DFT results

manganese iron zirconium germanide MnFeZrGe2 (space group I-4m2, No. 119), (110) plane strained biaxially by +1% by DFT-PBEsol => strain perpendicular to the (110) plane -0.716 %
tetragonal Mg<sub>4</sub>ZrAg<sub>5</sub> (space group P4/mmm, No. 123), (110) in-plane biaxial strain of -0.5% by DFT-r2SCAN => strain perpendicular to the (110) plane 0.375 %
tetragonal SrZn<sub>3</sub>Ga (space group I4mm, No. 107), (110) in-plane biaxial strain of -0.75% by DFT-r2SCAN => strain perpendicular to the (110) plane 0.721 %